{"compound": "single H2S molecule on freestanding graphene with a pore formed by removing two fused rings (ten carbons) and capping each of the 8 edge atoms with one H", "system": "at the transition state for passing through", "method": "r2SCAN+rVV10", "remark": "a lower path may be missing", "total magnetic moment [μB]": 0.00}
{"compound": "V on Si's site with added H near the interface of nitrided SiO2 on the polar faces of 4H-SiC", "system": "3.1 Å into the 4H-SiC from interface 1, the Si face, (0001), of 4H-SiC against nitrided SiO2", "method": "HSE06 hybrid DFT", "remark": "one site in one model", "total spin magnetization in charge state -2 [μB]": 2, "largest atomic Hirshfeld spin population, on V, charge state -2 [μB]": 1.78}
{"compound": "N on O's site near the interface of amorphous HfO2 on amorphous InGaZn4O7", "system": "0.8 Å into the amorphous InGaZn4O7 from interface 2, at a site bonded to 1 Hf + 1 In + 2 Zn", "method": "HSE06 hybrid DFT", "remark": "one site in one model", "total spin magnetization in charge state -1 [μB]": 0.00, "nearest-neighbor distance of the N atom, to Zn, charge state -1 [Å]": 1.911, "intrinsic atomic orbital (IAO) partial charge of N in charge state -1 [e]": -1.33}
{"compound": "near-interface V_Si at Al2O3/4H-SiC(0001)", "system": "5.9 Å into the 4H-SiC from interface 1, the Si face, (0001), of 4H-SiC against Al2O3, at a site bonded to 4 C", "method": "HSE06 hybrid DFT", "remark": "one site in one model", "total spin magnetization in charge state -1 [μB]": 3, "minimum C–C distance across the vacancy (q = -1) [Å]": 3.32, "largest atomic Hirshfeld spin population, on C, charge state -1 [μB]": 0.50}
{"compound": "near-interfacial V_O defect with one N atom added, a-HfO2 on a-SiO2", "system": "5.5 Å into the amorphous HfO2 from interface 1", "method": "HSE06 hybrid DFT", "remark": "one site in one model", "total spin magnetization in charge state +2 [μB]": 1, "nearest-neighbor distance of the N atom, to O, charge state +2 [Å]": 1.302, "intrinsic atomic orbital (IAO) partial charge of N in charge state +2 [e]": -0.35, "largest atomic Hirshfeld spin population, on O, charge state +2 [μB]": 0.42}
{"compound": "vacant indium site near the boundary between the Al2O3 overlayer and arsenic-terminated In0.5Ga0.5As(001)", "system": "8.4 Å into the In0.5Ga0.5As from interface 2, the lower As-terminated (001) face of In0.5Ga0.5As against Al2O3, at a site bonded to 4 As", "method": "HSE06 hybrid DFT", "remark": "one site in one model; a broken-symmetry spin state", "total spin magnetization in charge state -1 [μB]": 0.00, "minimum As–As distance across the vacancy (q = -1) [Å]": 3.35, "largest atomic Hirshfeld spin population, on As, charge state -1 [μB]": 0.51}
{"compound": "Si dangling-bond site backed by three N and substituted with As, near the interface of Si3N4 on the polar orientations of Al0.25Ga0.75N", "system": "1.0 Å into the amorphous Si3N4 from interface 2, the N face, (000-1), of Al0.25Ga0.75N against Si3N4", "method": "HSE06 hybrid DFT", "remark": "one site in one model", "total spin magnetization in charge state -2 [μB]": 0.00, "nearest-neighbor distance of the As atom, to N, charge state -2 [Å]": 1.959, "intrinsic atomic orbital (IAO) partial charge of As in charge state -2 [e]": 0.20}
{"compound": "O on N's site with added H near the interface of Al2O3 on Al0.25Ga0.75N(0001)", "system": "3.6 Å into the Al0.25Ga0.75N from interface 1, the Ga face, (0001), of Al0.25Ga0.75N against Al2O3", "method": "HSE06 hybrid DFT", "remark": "one site in one model", "total spin magnetization in charge state 0 [μB]": 0.00}
{"compound": "an O vacancy with 2 N in place of 2 O beside it near the interface of amorphous Al2O3 on amorphous SiO2", "system": "0.6 Å into the amorphous Al2O3 from interface 1", "method": "HSE06 hybrid DFT", "remark": "one site in one model", "total spin magnetization in charge state +1 [μB]": 1, "largest atomic Hirshfeld spin population, on N, charge state +1 [μB]": 0.75}
{"compound": "W_Hf near the amorphous HfO2/WS2 monolayer heterointerface", "system": "2.8 Å into the amorphous HfO2 from interface 1, at a site bonded to 6 O", "method": "HSE06+D3(BJ)", "remark": "one site in one model", "total spin magnetization in charge state +1 [μB]": 1, "nearest-neighbor distance of the W atom, to O, charge state +1 [Å]": 1.770, "intrinsic atomic orbital (IAO) partial charge of W in charge state +1 [e]": 1.79, "largest atomic Hirshfeld spin population, on W, charge state +1 [μB]": 0.74}
{"compound": "interstitial H near the interface of SiO2 on relaxed Si0.25Ge0.75(001)", "system": "0.4 Å into the Si0.25Ge0.75 from interface 1, bonded to 2 Si at charge +1, bonded to 1 Si at charge -1", "method": "HSE06 hybrid DFT", "remark": "one site in one model", "total spin magnetization in charge state +1 [μB]": 0.00, "nearest-neighbor distance of the H atom, to Si, charge state +1 [Å]": 1.609, "intrinsic atomic orbital (IAO) partial charge of H in charge state +1 [e]": -0.19}
{"compound": "substitutional P on the Si site with added H near the SiO2/Si(001) interface", "system": "7.8 Å into the Si from interface 1", "method": "HSE06 hybrid DFT", "remark": "one site in one model; the passivant doesn't stay bonded at the defect", "total spin magnetization in charge state 0 [μB]": 0.00}
{"compound": "nitrogen vacancy with added hydrogen near the interface of pseudomorphic Al0.25Ga0.75N on GaN(0001)", "system": "1.0 Å into the Al0.25Ga0.75N from interface 1, the Ga face, (0001), of GaN against Al0.25Ga0.75N", "method": "HSE06 hybrid DFT", "remark": "one site in one model; the passivant doesn't stay bonded at the defect; its depth differs with its charge", "total spin magnetization in charge state +3 [μB]": 1, "nearest-neighbor distance of the H atom, to N, charge state +3 [Å]": 1.029, "intrinsic atomic orbital (IAO) partial charge of H in charge state +3 [e]": 0.27, "largest atomic Hirshfeld spin population, on Ga, charge state +3 [μB]": 0.17}
{"compound": "interstitial H near the HfO2/Ga-terminated GaAs(001) interface", "system": "4.4 Å into the amorphous HfO2 from interface 2, the lower cation-terminated (001) face of GaAs against HfO2, bonded to 1 O at charge +1, bonded to 2 Hf at charge -1", "method": "HSE06 hybrid DFT", "remark": "one site in one model", "total spin magnetization in charge state -1 [μB]": 0.00, "nearest-neighbor distance of the H atom, to Hf, charge state -1 [Å]": 1.974, "intrinsic atomic orbital (IAO) partial charge of H in charge state -1 [e]": -0.30}
{"compound": "H at an interstitial site near the interface between HfO2/SiO2 and strained Si0.75Ge0.25(001) (in-plane lattice parameter of Si)", "system": "1.4 Å into the amorphous SiO2 from interface 4, the lower (001) face of Si0.75Ge0.25 against SiO2, bonded to 1 Si at charge +1, bonded to 1 Si at charge -1", "method": "HSE06 hybrid DFT", "remark": "one site in one model; its rebonding leaves an atom further out short of a bond", "total spin magnetization in charge state 0 [μB]": 1, "nearest-neighbor distance of the H atom, to Si, charge state 0 [Å]": 1.485, "intrinsic atomic orbital (IAO) partial charge of H in charge state 0 [e]": -0.13, "largest atomic Hirshfeld spin population, on Ge, charge state 0 [μB]": 0.46}
{"compound": "one Br atom on free-standing monolayer h-BN with a vacancy cluster of one B and its three nearest neighbours", "system": "at the transition state for passing through", "method": "RPBE-D3(0) on r2SCAN+rVV10 geometries", "remark": "bonds of the sheet break open", "total magnetic moment [μB]": 1}